Computed values

[r²SCAN] zinc-blende Si0.5Ge0.5, Ga_Si-H_i associate, ordered compound, not a random alloy, M_tot(q = -1) = 1 μB, M_tot(q = -2) = 0 μB, q = -1 in a local, not global, energy minimum (remark: one charge is never the lowest (negative U); the pair isn't bound at some charges; depends on the cell's size; such values missed their lab check): Franck–Condon energy E_FC in final charge state -1, from the ground-state geometry of initial charge state -2 = 0.05 eV, dimensionless Huang–Rhys coupling constant S for the defect relaxing in charge state -1 from its charge -2 geometry = 3.1, effective mode energy in charge state -1, one-dimensional -1/-2 configuration coordinate = 17 meV, Franck–Condon energy E_FC in final charge state -2, from the ground-state geometry of initial charge state -1 = 0.08 eV, dimensionless Huang–Rhys coupling constant S for the defect relaxing in charge state -2 from its charge -1 geometry = 4.1, effective mode energy in charge state -2, one-dimensional -1/-2 configuration coordinate = 20 meV
[HSE06 on r²SCAN+rVV10 geometries] Ce-substituted Pbca ZrO2 (antipolar orthorhombic), Ce/(all cations) = 6.25%, epitaxial constraint: polar phase (001), biaxial strain +2%, orientation of lowest energy for this phase, 1 SQS, Zr30Ce2O64 (remark: not checked against measurements): energy of the highest filled state with respect to the polar Pca2_1 film's, with the anions as the alignment reference = -0.11 eV, lowest unoccupied level relative to that of the polar Pca21 film, aligned at the anions = 0.06 eV